transition-state theory with Eckart tunneling on ωB97M-V//ωB97X-D3(BJ) run on gas-phase ligand exchange Al(CH3)2Cl + Si(CH3)3(N(CH3)2) → Al(N(CH3)2)(CH3)Cl + Si(CH3)4 (remark: not checked against measurements) finished: log10 of the reaction probability per collision (100 °C, high-pressure limit) = -16.8, log10 of the reaction probability per collision (200 °C, high-pressure limit) = -15.1, log10 of the reaction probability per collision (300 °C, high-pressure limit) = -13.9, log10 of the reaction probability per collision (400 °C, high-pressure limit) = -13.0
transition-state theory with Eckart tunneling on ωB97M-V//ωB97X-D3(BJ) run on gas-phase protolysis Ru(MeCp)2 + N2H4 → Ru(NH2NH)(MeCp) + MeCpH, MeCpH: 1-methylcyclopentadiene (remark: this method missed its lab check on rates; part of the path wasn't followed, so the barrier may be higher) finished: log10 of the reaction probability per collision (100 °C, high-pressure limit) = -33.8, log10 of the reaction probability per collision (200 °C, high-pressure limit) = -27.8, log10 of the reaction probability per collision (300 °C, high-pressure limit) = -23.9, log10 of the reaction probability per collision (400 °C, high-pressure limit) = -21.1
transition-state theory with Eckart tunneling on ωB97M-V//ωB97X-D3(BJ) run on gas-phase abstraction Ru(CH2CHCH2)2(cod) + OH → Ru(cyclo[CH2CH2CHCHCH2CHCHCH])(CH2CHCH2)2 + H2O, cod: 1,5-cyclooctadiene (remark: not checked against measurements; overstated, as the saddle lies below the reactants) finished: log10 of the reaction probability per collision (100 °C, high-pressure limit) = -2.8, log10 of the reaction probability per collision (200 °C, high-pressure limit) = -2.9, log10 of the reaction probability per collision (300 °C, high-pressure limit) = -3.0, log10 of the reaction probability per collision (400 °C, high-pressure limit) = -3.1
transition-state theory with Eckart tunneling on ωB97M-V//ωB97X-D3(BJ) run on gas-phase ligand exchange between TiF4 and SnCl4 to form TiClF3 and SnCl3F (remark: not checked against measurements) finished: log10 of the reaction probability per collision (100 °C, high-pressure limit) = -8.9, log10 of the reaction probability per collision (200 °C, high-pressure limit) = -8.0, log10 of the reaction probability per collision (300 °C, high-pressure limit) = -7.4, log10 of the reaction probability per collision (400 °C, high-pressure limit) = -7.0
transition-state theory with Eckart tunneling on ωB97M-V//ωB97X-D3(BJ) run on the gas-phase protolysis NbCp(CO)4 + HCOOH → Nb(HCOO)(CO)4 + CpH (remark: this method missed its lab check on rates) finished: log10 of the reaction probability per collision (100 °C, high-pressure limit) = -27.3, log10 of the reaction probability per collision (200 °C, high-pressure limit) = -22.9, log10 of the reaction probability per collision (300 °C, high-pressure limit) = -19.9, log10 of the reaction probability per collision (400 °C, high-pressure limit) = -17.8
transition-state theory with Eckart tunneling on ωB97M-V//ωB97X-D3(BJ) run on protonolysis reaction Ga(CH3)3 + (CH3)3CNH2 → Ga((CH3)3CNH)(CH3)2 + CH4 in the gas phase (remark: this method missed its lab check on rates) finished: log10 of the reaction probability per collision (100 °C, high-pressure limit) = -14.0, log10 of the reaction probability per collision (200 °C, high-pressure limit) = -12.5, log10 of the reaction probability per collision (300 °C, high-pressure limit) = -11.3, log10 of the reaction probability per collision (400 °C, high-pressure limit) = -10.5
transition-state theory with Eckart tunneling on ωB97M-V//ωB97X-D3(BJ) run on gas-phase exchange reaction between SiH2(CH3)N(CH3)2 and AlH3 to form SiH3N(CH3)2 + AlH2(CH3) (remark: not checked against measurements) finished: log10 of the reaction probability per collision (100 °C, high-pressure limit) = -13.6, log10 of the reaction probability per collision (200 °C, high-pressure limit) = -11.8, log10 of the reaction probability per collision (300 °C, high-pressure limit) = -10.6, log10 of the reaction probability per collision (400 °C, high-pressure limit) = -9.8
transition-state theory with Eckart tunneling on ωB97M-V//ωB97X-D3(BJ) run on the gas-phase abstraction Pt(CH3)2(CO)2 + Cl → Pt(CH2)(CH3)(CO)2 + HCl (remark: not checked against measurements; overstated, as the saddle lies below the reactants) finished: log10 of the reaction probability per collision (100 °C, high-pressure limit) = 0.0, log10 of the reaction probability per collision (200 °C, high-pressure limit) = -0.2, log10 of the reaction probability per collision (300 °C, high-pressure limit) = -0.5, log10 of the reaction probability per collision (400 °C, high-pressure limit) = -0.7
transition-state theory with Eckart tunneling on ωB97M-V//ωB97X-D3(BJ) run on homogeneous gas-phase protolytic reaction between SiCl(CH3)2(OCH3) and CH3OH producing SiCl(CH3)(OCH3)2 and CH4 (remark: this method missed its lab check on rates) finished: log10 of the reaction probability per collision (100 °C, high-pressure limit) = -27.5, log10 of the reaction probability per collision (200 °C, high-pressure limit) = -23.1, log10 of the reaction probability per collision (300 °C, high-pressure limit) = -20.1, log10 of the reaction probability per collision (400 °C, high-pressure limit) = -18.0
transition-state theory with Eckart tunneling on ωB97M-V//ωB97X-D3(BJ) run on abstraction ZrF4(g) + GeH3(g) → ZrF3(g) + GeH3F(g) (remark: not checked against measurements) finished: log10 of the reaction probability per collision (100 °C, high-pressure limit) = -16.3, log10 of the reaction probability per collision (200 °C, high-pressure limit) = -13.3, log10 of the reaction probability per collision (300 °C, high-pressure limit) = -11.5, log10 of the reaction probability per collision (400 °C, high-pressure limit) = -10.3
transition-state theory with Eckart tunneling on ωB97M-V//ωB97X-D3(BJ) run on gas-phase reaction Ru(acac)2(CO) + SiH3OH → RuH(OSiH3)(acac)2(CO), second reactant: a molecular model of a lone silanol, in its smallest model; surface modeled: silica; acac: acetylacetonate (remark: not checked against measurements) finished: log10 of the reaction probability per collision (100 °C, high-pressure limit) = -23.3, log10 of the reaction probability per collision (200 °C, high-pressure limit) = -19.6, log10 of the reaction probability per collision (300 °C, high-pressure limit) = -17.3, log10 of the reaction probability per collision (400 °C, high-pressure limit) = -15.6
transition-state theory with Eckart tunneling on ωB97M-V//ωB97X-D3(BJ) run on oxygen-transfer redox reaction RhH(CO)3(g) + N2O(g) → RhH(O)(CO)3(g) + N2(g) (remark: this method missed its lab check on rates; part of the path wasn't followed, so the barrier may be higher; a far lower saddle may exist) finished: log10 of the reaction probability per collision (100 °C, high-pressure limit) = -30.1, log10 of the reaction probability per collision (200 °C, high-pressure limit) = -24.4, log10 of the reaction probability per collision (300 °C, high-pressure limit) = -20.7, log10 of the reaction probability per collision (400 °C, high-pressure limit) = -18.1
transition-state theory with Eckart tunneling on ωB97M-V//ωB97X-D3(BJ) run on homogeneous gas-phase protolytic reaction between SiCl(CH3)(OCH3)2 and CH3OH producing SiCl(OCH3)3 and CH4 (remark: this method missed its lab check on rates) finished: log10 of the reaction probability per collision (100 °C, high-pressure limit) = -27.6, log10 of the reaction probability per collision (200 °C, high-pressure limit) = -23.2, log10 of the reaction probability per collision (300 °C, high-pressure limit) = -20.3, log10 of the reaction probability per collision (400 °C, high-pressure limit) = -18.1
transition-state theory with Eckart tunneling on ωB97M-V//ωB97X-D3(BJ) run on gas-phase reaction Sc(N(CH3)2)3 + CH3 → Sc(CH3NCH2)(N(CH3)2)2 + CH4 (remark: not checked against measurements) finished: log10 of the reaction probability per collision (100 °C, high-pressure limit) = -5.3, log10 of the reaction probability per collision (200 °C, high-pressure limit) = -5.0, log10 of the reaction probability per collision (300 °C, high-pressure limit) = -4.8, log10 of the reaction probability per collision (400 °C, high-pressure limit) = -4.7
transition-state theory with Eckart tunneling on ωB97M-V//ωB97X-D3(BJ) run on the gas-phase ligand exchange NbI5 + SiCl4 → NbClI4 + SiCl3I (remark: not checked against measurements) finished: log10 of the reaction probability per collision (100 °C, high-pressure limit) = -20.0, log10 of the reaction probability per collision (200 °C, high-pressure limit) = -17.1, log10 of the reaction probability per collision (300 °C, high-pressure limit) = -15.1, log10 of the reaction probability per collision (400 °C, high-pressure limit) = -13.8
transition-state theory with Eckart tunneling on ωB97M-V//ωB97X-D3(BJ) run on the gas-phase reaction Ru(C2H5)Cp(CO)2 + Si(OH)(OSiH3)3 → Ru(OSi(OSiH3)3)Cp(CO)2 + C2H6, second reactant: a molecular model of a lone silanol; surface modeled: silica (remark: not checked against measurements; a lower saddle may exist) finished: log10 of the reaction probability per collision (100 °C, high-pressure limit) = -23.8, log10 of the reaction probability per collision (200 °C, high-pressure limit) = -20.5, log10 of the reaction probability per collision (300 °C, high-pressure limit) = -18.3, log10 of the reaction probability per collision (400 °C, high-pressure limit) = -16.8
transition-state theory with Eckart tunneling on ωB97M-V//ωB97X-D3(BJ) run on gas-phase ligand exchange between MoO2(CH3)Br and Al(CH3)3 to form MoO2(CH3)2 and Al(CH3)2Br (remark: not checked against measurements; a lower saddle may exist; overstated, as the saddle lies below the reactants) finished: log10 of the reaction probability per collision (100 °C, high-pressure limit) = -0.8, log10 of the reaction probability per collision (200 °C, high-pressure limit) = -2.1, log10 of the reaction probability per collision (300 °C, high-pressure limit) = -2.9, log10 of the reaction probability per collision (400 °C, high-pressure limit) = -3.4
transition-state theory with Eckart tunneling on ωB97M-V//ωB97X-D3(BJ) (ωB97X-V for some structures) run on the gas-phase ligand exchange WOF4 + SiH3N(CH3)2 → WO(N(CH3)2)F3 + SiH3F (remark: not checked against measurements; overstated, as the saddle lies below the reactants) finished: log10 of the reaction probability per collision (100 °C, high-pressure limit) = -3.0, log10 of the reaction probability per collision (200 °C, high-pressure limit) = -3.7, log10 of the reaction probability per collision (300 °C, high-pressure limit) = -4.2, log10 of the reaction probability per collision (400 °C, high-pressure limit) = -4.5
transition-state theory with Eckart tunneling on ωB97M-V//ωB97X-D3(BJ) run on homogeneous gas-phase protolytic reaction between Ga(C2H5)2(CH3O) and CH3OH producing Ga(C2H5)(CH3O)2 and C2H6 (remark: this method missed its lab check on rates) finished: log10 of the reaction probability per collision (100 °C, high-pressure limit) = -12.0, log10 of the reaction probability per collision (200 °C, high-pressure limit) = -10.8, log10 of the reaction probability per collision (300 °C, high-pressure limit) = -9.9, log10 of the reaction probability per collision (400 °C, high-pressure limit) = -9.2
transition-state theory with Eckart tunneling on ωB97M-V//ωB97X-D3(BJ) run on gas-phase ligand exchange between Al(CH3)2Cl and SiH2I2 to form Al(CH3)ClI and SiH2ICH3 (remark: not checked against measurements) finished: log10 of the reaction probability per collision (100 °C, high-pressure limit) = -18.4, log10 of the reaction probability per collision (200 °C, high-pressure limit) = -15.9, log10 of the reaction probability per collision (300 °C, high-pressure limit) = -14.2, log10 of the reaction probability per collision (400 °C, high-pressure limit) = -13.0
transition-state theory with Eckart tunneling on ωB97M-V//ωB97X-D3(BJ) run on the gas-phase ligand exchange WH3F3 + SiH4 → WH4F2 + SiH3F (remark: not checked against measurements) finished: log10 of the reaction probability per collision (100 °C, high-pressure limit) = -9.4, log10 of the reaction probability per collision (200 °C, high-pressure limit) = -8.4, log10 of the reaction probability per collision (300 °C, high-pressure limit) = -7.7, log10 of the reaction probability per collision (400 °C, high-pressure limit) = -7.1
transition-state theory with Eckart tunneling on ωB97M-V//ωB97X-D3(BJ) run on gas-phase ligand exchange MoO2(acac)2 + Al(CH3)3 → MoO2(acac)(CH3) + Al(acac)(CH3)2, acac: acetylacetonate (remark: not checked against measurements; overstated, as the saddle lies below the reactants) finished: log10 of the reaction probability per collision (100 °C, high-pressure limit) = -5.2, log10 of the reaction probability per collision (200 °C, high-pressure limit) = -5.6, log10 of the reaction probability per collision (300 °C, high-pressure limit) = -5.7, log10 of the reaction probability per collision (400 °C, high-pressure limit) = -5.8
transition-state theory with Eckart tunneling on ωB97M-V//ωB97X-D3(BJ) (ωB97X-V for some structures) run on the gas-phase protolysis MoH2(O)Cl2 + H2 → MoH3(O)Cl + HCl (remark: this method missed its lab check on rates) finished: log10 of the reaction probability per collision (100 °C, high-pressure limit) = -22.4, log10 of the reaction probability per collision (200 °C, high-pressure limit) = -18.5, log10 of the reaction probability per collision (300 °C, high-pressure limit) = -15.9, log10 of the reaction probability per collision (400 °C, high-pressure limit) = -14.1
transition-state theory with Eckart tunneling on ωB97M-V//ωB97X-D3(BJ) run on gas-phase silylation Ti(N(CH3)2)2Cl2 + Si2H6 → Ti(N(CH3)2)2(SiH3)Cl + SiH3Cl (remark: not checked against measurements) finished: log10 of the reaction probability per collision (100 °C, high-pressure limit) = -30.0, log10 of the reaction probability per collision (200 °C, high-pressure limit) = -25.1, log10 of the reaction probability per collision (300 °C, high-pressure limit) = -21.9, log10 of the reaction probability per collision (400 °C, high-pressure limit) = -19.6
transition-state theory with Eckart tunneling on ωB97M-V//ωB97X-D3(BJ) run on the gas-phase protolysis WH2Cp2 + H2O2 → WH(OOH)Cp2 + H2 (remark: this method missed its lab check on rates) finished: log10 of the reaction probability per collision (100 °C, high-pressure limit) = -32.7, log10 of the reaction probability per collision (200 °C, high-pressure limit) = -26.8, log10 of the reaction probability per collision (300 °C, high-pressure limit) = -22.8, log10 of the reaction probability per collision (400 °C, high-pressure limit) = -20.0
transition-state theory with Eckart tunneling on ωB97M-V//ωB97X-D3(BJ) run on homogeneous gas-phase protolytic reaction between Ga(CH3)2(OH) and H2O producing Ga(CH3)(OH)2 and CH4 (remark: this method missed its lab check on rates) finished: log10 of the reaction probability per collision (100 °C, high-pressure limit) = -12.1, log10 of the reaction probability per collision (200 °C, high-pressure limit) = -10.6, log10 of the reaction probability per collision (300 °C, high-pressure limit) = -9.5, log10 of the reaction probability per collision (400 °C, high-pressure limit) = -8.7
transition-state theory with Eckart tunneling on ωB97M-V//ωB97X-D3(BJ) run on the gas-phase silylation CuI + SiH2Cl2 → Cu(SiHCl2) + HI (remark: not checked against measurements) finished: log10 of the reaction probability per collision (100 °C, high-pressure limit) = -16.3, log10 of the reaction probability per collision (200 °C, high-pressure limit) = -13.6, log10 of the reaction probability per collision (300 °C, high-pressure limit) = -11.8, log10 of the reaction probability per collision (400 °C, high-pressure limit) = -10.6
transition-state theory with Eckart tunneling on ωB97M-V//ωB97X-D3(BJ) run on O + IrH(CO)4 → OH + Ir(CO)4 (abstraction, gas phase) (remark: not checked against measurements; overstated, as the saddle lies below the reactants; strong spin-orbit coupling is left out) finished: log10 of the reaction probability per collision (100 °C, high-pressure limit) = -2.0, log10 of the reaction probability per collision (200 °C, high-pressure limit) = -2.1, log10 of the reaction probability per collision (300 °C, high-pressure limit) = -2.2, log10 of the reaction probability per collision (400 °C, high-pressure limit) = -2.2
transition-state theory with Eckart tunneling on ωB97M-V//ωB97X-D3(BJ) run on the gas-phase protolysis NbH3Cp2 + HCOOH → NbH3(HCOO)Cp + CpH (remark: this method missed its lab check on rates; part of the path wasn't followed, so the barrier may be higher) finished: log10 of the reaction probability per collision (100 °C, high-pressure limit) = -27.0, log10 of the reaction probability per collision (200 °C, high-pressure limit) = -22.3, log10 of the reaction probability per collision (300 °C, high-pressure limit) = -19.2, log10 of the reaction probability per collision (400 °C, high-pressure limit) = -17.0
transition-state theory with Eckart tunneling on ωB97M-V//ωB97X-D3(BJ) run on the gas-phase abstraction MoBr4 + SiCl3 → MoBr3 + SiBrCl3 (remark: not checked against measurements; overstated, as the saddle lies below the reactants) finished: log10 of the reaction probability per collision (100 °C, high-pressure limit) = -1.7, log10 of the reaction probability per collision (200 °C, high-pressure limit) = -2.6, log10 of the reaction probability per collision (300 °C, high-pressure limit) = -3.2, log10 of the reaction probability per collision (400 °C, high-pressure limit) = -3.6
transition-state theory with Eckart tunneling on ωB97M-V//ωB97X-D3(BJ) run on gas-phase ligand exchange Pt(acac)2 + Al(CH3)2Cl → Pt(acac)Cl + Al(acac)(CH3)2, acac: acetylacetonate (remark: not checked against measurements; overstated, as the saddle lies below the reactants; the pair may be trapped as a complex) finished: log10 of the reaction probability per collision (100 °C, high-pressure limit) = -4.1, log10 of the reaction probability per collision (200 °C, high-pressure limit) = -4.5, log10 of the reaction probability per collision (300 °C, high-pressure limit) = -4.8, log10 of the reaction probability per collision (400 °C, high-pressure limit) = -4.9
transition-state theory with Eckart tunneling on ωB97M-V//ωB97X-D3(BJ) run on gas-phase ligand exchange Rh(acac)(cod) + SiH(CH3)3 → RhH(cod) + Si(CH3)3(OC(CH3)(CHC(CH3)(O))), acac: acetylacetonate, cod: 1,5-cyclooctadiene (remark: not checked against measurements) finished: log10 of the reaction probability per collision (100 °C, high-pressure limit) = -18.9, log10 of the reaction probability per collision (200 °C, high-pressure limit) = -16.3, log10 of the reaction probability per collision (300 °C, high-pressure limit) = -14.6, log10 of the reaction probability per collision (400 °C, high-pressure limit) = -13.3